Simulation summary

Crystal  Space group  System  Theory  Remark  Result
aluminium nitride (AlN)  -  nearest-neighbor V_Al–V_N pair, overall spin moment 1 μB when the defect charge is -1, 0 μB when it is -2  HISS + one-dimensional multiphonon theory with HSE06 coupling  a lower electronic state was found; from an extrapolated curve; other routes probably dominate; such values missed their lab check badly, and real capture can be far faster  direct multiphonon capture cross-section at 300 K (hole capture at charge -2) 1.7e-20 cm²
beta-gallium sesquioxide  C2/m, monoclinic  nearest-neighbor Li_Ga–V_O pair, Ga site with 4 O neighbours at a mean 1.84 Å and O site with 3 Ga neighbours at a mean 1.91 Å, magnetic moment 2 μ_B at q = +2 and 1 μ_B at q = +1  DD-r2SCAN + one-dimensional multiphonon theory with HSE06 coupling  the host also self-traps holes; from an extrapolated curve; the repulsion is overstated; such values missed their lab check badly, and real capture can be far faster  direct multiphonon capture cross-section at 300 K (hole capture at charge +1) 7.8e-20 cm²